Calculations on CsRbGeTe2Se (C2/m) with r²SCAN+rVV10 yield a shortest Ge–Se distance of 2.45 angstrom, a shortest Ge–Te distance of 2.52 angstrom, a shortest Rb–Te distance of 3.58 angstrom and a shortest Cs–Te distance of 3.83 angstrom.

With r²SCAN+rVV10, we obtain for C6H10N2Na2O10S2Zn (P21/c) an energy above the hull (EAH) of 138 meV/atom, a cohesion energy of 4.50 eV per atom and a ρ of 2.22 g/cm^3.

Calculations on Hf₂NiPd₃Al₂ (P3m1) with r2SCAN meta-GGA yield a real part of the dielectric function at 633 nm of 3.6 and an imaginary part of the dielectric function at 633 nm of 9.0.

Calculations on ScMgPt₂ (Cmmm) with r2SCAN meta-GGA yield an average net Bader charge per Sc atom of 1.67 e, an average net Bader charge per Mg atom of 1.62 e and an average net Bader charge per Pt atom of -1.65 e.

Calculations on HfIrCu₄ (F4̄3m) with r2SCAN meta-GGA yield a reflectance (λ = 450 nm) of 53 %, a reflectance (λ = 550 nm) of 49 %, a reflectance (λ = 633 nm) of 49 % and a reflectance (λ = 650 nm) of 49 %.

With r2SCAN meta-GGA, we obtain for Zr2CuSi4 (Cmcm) a volume of 16.0 Å3/atom.

Calculations on Ag₁₅P₄S₁₆Cl₃ (I4̄3d) with r2SCAN meta-GGA yield a calculated smallest direct gap of 1.82 eV.

Calculations on MgZrZn₂ (P4/mmm) with r2SCAN meta-GGA yield a K_0 of 89 GPa.

With r2SCAN meta-GGA, we obtain for CaCr₂P₂ (I4/mmm) an absorptive part ε_2 of the interband dielectric function averaged from 800 to 2500 nm of 16.

Calculations on Ta₂Co₂RuIrZn₂ (P4̄m2) with r2SCAN meta-GGA yield an average Bader volume per Ta atom of 13.0 Å^3, an average Bader volume per Co atom of 12.6 Å^3, an average Bader volume per Ru atom of 17.7 Å^3, an average Bader volume per Ir atom of 20.1 Å^3 and an average Bader volume per Zn atom of 11.1 Å^3.

With r2SCAN meta-GGA, we obtain for AgPtF₆ (C2/c) a magnetic moment per atom of 0.00 μ_B/atom.

Calculations on AuGaO₂ (R3̄m) with r2SCAN meta-GGA yield an absolute value of the nuclear quadrupole coupling constant of oxygen of 2.67 MHz and a highest ν_NQR(O) of 0.800 MHz.

Calculations on TaPdCu (P6̄m2) with r2SCAN meta-GGA yield an absorptive part ε_2 of the interband dielectric function averaged from 800 to 2500 nm of 25.

Calculations on Mg₂Ni₃O₈ (C2/m) with r²SCAN+U yield a C46 of -10.0 GPa.

Calculations on BaYNi₂P₂ (P3̄m1) with r2SCAN meta-GGA yield a shortest Ni–P distance of 2.27 angstrom, a shortest Y–P distance of 2.95 angstrom and a shortest Ba–Ni distance of 3.31 angstrom.

With r²SCAN+rVV10, we obtain for Cs2As2Te5 (P-1) a 5p orbital population per Cs atom (occupied states) of 6.0, a centroid of the occupied Cs 5p PDOS (E_VBM = 0) of -8.78 eV, a 4s orbital population per As atom (occupied states) of 1.9, a centroid of the occupied As 4s PDOS (E_VBM = 0) of -10.90 eV, a 4p orbital population per As atom (occupied states) of 3.1 and a centroid of the occupied As 4p PDOS (E_VBM = 0) of -3.74 eV.